Simulation summary

Formula & Symmetry & System & Theory & Remark & Result \\
\hline
CoTeBr & Pmmn & - & rVV10 & doubtful & density of states within about 0.2 eV of the Fermi level 0.455 states/eV per atom; spin polarisation near the Fermi level -5.74 % \\
monoclinic Ba$_4$PoI$_4$ & C2/m, #12 & - & PBEsol & - & density of states within about 0.2 eV of the Fermi level 0.432 states/eV per atom \\
rhombohedral Ru$_4$Co & R$\bar{3}$m, #166 & - & r2SCAN & - & density of states within about 0.2 eV of the Fermi level 1.074 states/eV per atom; spin polarisation near the Fermi level -7.16 %; largest spin moment on one atom 1.978 μB \\
tetragonal Sc$_4$Co & I4/m, #87 & (101)-oriented surface, 5.9-Å-thick slab & PBEsol & - & density of states within about 0.2 eV of the Fermi level 1.566 states/eV per atom \\
La3Pt3P2 & - & (001) film, about 8 Å thick (on the ordered crystal's own axes), with Pd for the outermost Pt & HSE06 & - & density of states within about 0.2 eV of the Fermi level 0.257 states/eV per atom \\
ScPtPdZn & I-4m2 & (100) surface, 6.1 Å film & PBEsol & - & density of states within about 0.2 eV of the Fermi level 0.630 states/eV per atom \\
orthorhombic V$_2$AuS$_4$ & Imm2, #44 & (110)-oriented surface, 9.2-Å-thick slab & PBEsol & - & density of states within about 0.2 eV of the Fermi level 0.513 states/eV per atom \\
β-tantalum heminitride & - & (10$\bar{1}$1)-oriented surface, 13.4-Å-thick slab & r2SCAN & - & density of states within about 0.2 eV of the Fermi level 0.483 states/eV per atom \\